First-principles data

crystal; case; method; remark; core-level O 1s binding energy (from the vacuum level of the adsorbate-free surface, calibrated to one measured line) [eV]; core-level O 1s binding-energy shift (relative to the substrate's own line) [eV]; final-state (screening) part of the O 1s shift (relative to the substrate's own line) [eV]
OH-terminated α-cristobalite SiO₂(101) bearing 4.9 single Si–OH groups per square nanometer; "surface O atom (bonded to Si, and to Sb of the adsorbate; 0.3 Å below the adsorbate-free surface's top heavy atom) beside the adsorbed product of the step O-SbCl2* + H2S → O-SbCl(SH)* + HCl (earlier: SbCl3 binds at O-H and loses Cl as HCl), θ = 0.61 nm⁻²"; r²SCAN ΔSCF on r²SCAN+rVV10 geometries; "its lab check passed, but had no case like this; the product may have lower forms; less sure, as electrons probably drifted into a level that the hole pulls down"; 537.02; -0.96; -0.77